DFT results

Crystal & System & Method & Remark & Result \\
\hline
otherwise H-covered Si(001)-2×1 with rebonded SB steps & reaction Si2H6(g) → Si2H5* + H* (dissociative adsorption) at two neighbouring rebonded atoms at a step's foot (bare Si and bare Si), 4.73 nm² cell & transition-state theory on r²SCAN+rVV10 & this method missed its lab check on barriers & log10 of the rate of crossing the barrier in s⁻¹ (from the gas at 1 Torr, per free site, 400 °C) 4.5; log10 of the rate of crossing the barrier in s⁻¹ (from the gas at 1 Torr, per free site, 600 °C) 4.1; log10 of the rate of crossing the barrier in s⁻¹ (from the gas at 1 Torr, per free site, 800 °C) 3.9; log10 of the rate of crossing the barrier in s⁻¹ (from the gas at 1 Torr, per free site, 1000 °C) 3.8 \\
SiO2(101) surface (α-cristobalite) bearing 4.9 OH/nm² as single silanols & reaction O-SiHCl2* + NH3 → O-SiHCl(NH2)* + HCl (co-reactant's ligand exchange; following O-H* + SiHCl3 → O-SiHCl2* + HCl; the grafted Si is bonded to one O of the surface), 1.63 nm² surface cell & transition-state theory on r²SCAN+rVV10 & this method missed its lab check on barriers; the products lie above the transition state & log10 of the rate of crossing the barrier in s⁻¹ (from the gas at 1 Torr, per free site, 100 °C) 2.9; log10 of the rate of crossing the barrier in s⁻¹ (from the gas at 1 Torr, per free site, 200 °C) 2.4; log10 of the rate of crossing the barrier in s⁻¹ (from the gas at 1 Torr, per free site, 300 °C) 2.2; log10 of the rate of crossing the barrier in s⁻¹ (from the gas at 1 Torr, per free site, 400 °C) 2.0; log10 of the rate constant of crossing the barrier in s⁻¹ (from the adsorbed state, 100 °C) 5.7; log10 of the rate constant of crossing the barrier in s⁻¹ (from the adsorbed state, 200 °C) 7.1 \\